Calculated properties

a free-standing (010) film of 6 cation layers cut from polar orthorhombic (Pca21) ZrO2, polar axis c, 2×1 cell, bare, doped with 1 Ti for Zr per 54 Å² cell, dopants in the middle layers / r²SCAN+rVV10 (remark: not checked against measurements; the k-mesh can miss a band edge) / depth of the valence band maximum below the higher of the two surface vacuum levels 8.02 eV / ionisation energy on the lower-vacuum-level side 7.83 eV / electron affinity χ on the side with the higher vacuum level 4.76 eV / electron affinity of the surface with the lower vacuum level 4.58 eV / computed bandgap energy (counting any surface states) 3.26 eV
free-standing (100) slab of polar orthorhombic (Pca21) ZrO2 with 6 cation layers, polar c direction, nothing adsorbed, each 51 Å² 1×2 cell with 1 O vacancy and 2 Sc in place of Zr, Sc in the second cation plane from the top / r²SCAN+rVV10 (remark: not checked against measurements; includes a move of the O vacancy to the surface; the k-mesh can miss a band edge) / IP (surface near the dopants) 7.68 eV / VBM depth below the far-side vacuum level 7.58 eV / electron affinity of the surface near the dopants 3.67 eV / EA (far face) 3.57 eV / computed bandgap energy (counting any surface states) 4.01 eV
freestanding (011)-oriented monoclinic Hf0.5Zr0.5O2 (P21/c) thin film with a thickness of 8 cation layers, Hf and Zr ordered in alternating planes, 3 × (O → 2 F) per face per 38 Å² surface cell / one-shot HSE06 on r²SCAN+rVV10 orbitals and geometries (remark: not checked against measurements; the k-mesh can miss a band edge) / E_vac − E_VBM averaged over both surfaces 10.59 eV / E_ea averaged over the two sides 4.70 eV
a free-standing (110) film of 4 cation layers cut from α-PbO2-type (Pbcn) TiO2, indexed on a 4.5 × 5.5 × 4.9 Å cell, with 3 H2O taken up on each face per 35 Å² cell / r²SCAN+rVV10 (remark: the same calculation in HSE06 missed its lab check; some molecules are loosely bound and turn easily; sensitive to the arrangement of H; the k-mesh can miss a band edge) / ionisation potential from the bulk valence band maximum at the higher-vacuum-level face 7.24 eV / ionization energy (IE) from the bulk VBM to the lower of the two faces' vacuum levels 6.84 eV
t-ZrO2 (101) slab in vacuum (P42/nmc, 6 cation layers), indexed on a 3.6 × 3.6 × 5.2 Å cell, with 2 H2O taken up on each face, doped with 2 Y for Zr and 1 O vacancy per 45 Å² cell, dopants in the second cation layer / r²SCAN+rVV10 (remark: not checked against measurements; includes a lasting rearrangement of the host; sensitive to the arrangement of H; the k-mesh can miss a band edge) / IP (surface near the dopants) 6.12 eV / VBM depth below the far-side vacuum level 6.88 eV / electron affinity of the surface near the dopants 1.85 eV / EA (far face) 2.61 eV / computed bandgap energy (counting any surface states) 4.27 eV
freestanding (0001)-oriented film of wurtzite ZnO (P63mc, 7 cation layers thick), 2×2 slab, 2 OH⁻ on the positive face and 2 H⁺ on the negative face, 1 Mg on the Zn sublattice per 36 Å² cell, in the outermost cation layer next to the H⁺-covered face / r²SCAN+rVV10 (remark: not checked against measurements; sensitive to the arrangement of H; the k-mesh can miss a band edge) / ionisation potential at the positive polar surface 4.26 eV / ionisation energy at the polarisation's negative face 4.58 eV / electron affinity (EA) on the face with positive polarisation charge 3.00 eV / E_vac − E_CBM at the negative polar face 3.32 eV / computed bandgap energy (counting any surface states) 1.26 eV
a free-standing (101) film of 6 cation layers cut from tetragonal (P42/nmc) HfO2, indexed on a 3.6 × 3.6 × 5.2 Å cell, with 2 H2O taken up on each face, doped with 1 Ti for Hf per 45 Å² cell, dopants in the middle layers / one-shot HSE06 on r²SCAN+rVV10 orbitals and geometries (remark: not checked against measurements; sensitive to the arrangement of H; the k-mesh can miss a band edge) / IE on the side of the slab with the higher vacuum level before doping 7.45 eV / ionization potential, face with the lower vacuum level before doping 7.72 eV / E_A at the face with the higher vacuum level prior to doping 2.59 eV / electron affinity on the side that had the lower vacuum level in the undoped film 2.86 eV / computed bandgap energy (counting any surface states) 4.86 eV
free-standing (010) slab of polar orthorhombic (Pca21) ZrO2 with 2 cation layers, polar axis along c, clean surfaces / HSE06 on r²SCAN+rVV10 geometries (remark: this method missed its lab check; it may have no barrier to the lower form; only metastable; the k-mesh can miss a band edge) / ionization energy from the bulk VBM averaged over both surfaces 7.94 eV
t-HfO2 (110) slab in vacuum (P42/nmc, 6 cation layers), hkl in the 3.6 × 3.6 × 5.2 Å cell setting, 2 NH3/26 Å² adsorbed on each face / one-shot HSE06 on r²SCAN+rVV10 orbitals and geometries (remark: not checked against measurements; it may have no barrier to the lower form; sensitive to the arrangement of H; only metastable; the k-mesh can miss a band edge) / E_vac − E_VBM averaged over both surfaces 5.54 eV / E_ea averaged over the two sides 0.53 eV / computed bandgap energy (counting any surface states) 5.01 eV
freestanding (-111)-oriented monoclinic Hf0.5Zr0.5O2 (P21/c) thin film with a thickness of 6 cation layers, Hf and Zr in alternate planes, bare, doped with 2 Sc for Hf and 1 O vacancy per 44 Å² cell, dopants in the middle layers / r²SCAN+rVV10 (remark: not checked against measurements; the k-mesh can miss a band edge) / depth of the valence band maximum below the higher of the two surface vacuum levels 6.89 eV / ionisation energy on the lower-vacuum-level side 6.74 eV / electron affinity χ on the side with the higher vacuum level 3.29 eV / electron affinity of the surface with the lower vacuum level 3.14 eV / computed bandgap energy (counting any surface states) 3.60 eV
free-standing GeO2 in the rutile structure (P42/mnm, (110) slab, thickness = 6 cation layers), p(2×1), clean surfaces, 1 Hf on Ge sites per 36 Å², dopants one cation layer below the surface / one-shot HSE06 on r²SCAN+rVV10 orbitals and geometries (remark: not checked against measurements; the k-mesh can miss a band edge) / IP (surface near the dopants) 9.02 eV / VBM depth below the far-side vacuum level 9.09 eV / electron affinity of the surface near the dopants 5.66 eV / EA (far face) 5.73 eV / computed bandgap energy (counting any surface states) 3.36 eV
freestanding (-111)-oriented monoclinic HfO2 (P21/c) thin film with a thickness of 6 cation layers, with 2 H2O taken up on each face, doped with 1 La for Hf and 1 interstitial H per 44 Å² cell, dopants in the outermost cation layer / one-shot HSE06 on r²SCAN+rVV10 orbitals and geometries (remark: not checked against measurements; sensitive to the arrangement of H; the k-mesh can miss a band edge) / IP (surface near the dopants) 7.07 eV / VBM depth below the far-side vacuum level 7.27 eV / electron affinity of the surface near the dopants 1.25 eV / EA (far face) 1.45 eV / computed bandgap energy (counting any surface states) 5.82 eV
freestanding (-111)-oriented monoclinic Hf0.5Zr0.5O2 (P21/c) thin film with a thickness of 6 cation layers, Hf and Zr in alternate planes, with 2 H2O taken up on each face, doped with 1 Si for Hf per 44 Å² cell, dopants in the outermost cation layer at the face with the higher vacuum level before doping / r²SCAN+rVV10 (remark: not checked against measurements; includes a lasting rearrangement of the host; sensitive to the arrangement of H; the k-mesh can miss a band edge) / IE on the side of the slab with the higher vacuum level before doping 6.28 eV / ionization potential, face with the lower vacuum level before doping 6.54 eV / E_A at the face with the higher vacuum level prior to doping 1.96 eV / electron affinity on the side that had the lower vacuum level in the undoped film 2.22 eV / computed bandgap energy (counting any surface states) 4.32 eV
a free-standing (110) film of 4 cation layers cut from rutile (P42/mnm) SnO2, 2×1 cell, with 4 HF taken up on each face per 43 Å² cell / one-shot HSE06 on r²SCAN+rVV10 orbitals and geometries (remark: not checked against measurements; some molecules are loosely bound and turn easily; sensitive to the arrangement of H; the k-mesh can miss a band edge) / E_vac − E_VBM averaged over both surfaces 9.87 eV / E_ea averaged over the two sides 6.51 eV / computed bandgap energy (counting any surface states) 3.35 eV
free-standing (111) slab of polar orthorhombic (Pca21) Hf0.5Zr0.5O2 with 6 cation layers, polar axis c, Hf and Zr in alternate planes, with 1 × (OH⁻ added on the positive face and H⁺ added on the negative face), doped with 1 Ge for Hf per 45 Å² cell, dopants in the middle layers / r²SCAN+rVV10 (remark: not checked against measurements; sensitive to the arrangement of H; the k-mesh can miss a band edge) / ionisation potential at the positive polar surface 6.59 eV / ionisation energy at the polarisation's negative face 5.68 eV / electron affinity (EA) on the face with positive polarisation charge 2.81 eV / E_vac − E_CBM at the negative polar face 1.90 eV / computed bandgap energy (counting any surface states) 3.78 eV
a free-standing (100) film of 6 cation layers cut from polar orthorhombic (Pca21) Hf0.5Zr0.5O2, polar axis c, Hf and Zr in alternate planes, 1×2 cell, bare, doped with 1 Ca for Hf and 1 O vacancy per 51 Å² cell, dopants in the middle layers / r²SCAN+rVV10 (remark: not checked against measurements; the doped film is only metastable; the k-mesh can miss a band edge) / IE on the side of the slab with the higher vacuum level before doping 7.54 eV / ionization potential, face with the lower vacuum level before doping 7.56 eV / E_A at the face with the higher vacuum level prior to doping 3.46 eV / electron affinity on the side that had the lower vacuum level in the undoped film 3.48 eV / computed bandgap energy (counting any surface states) 4.07 eV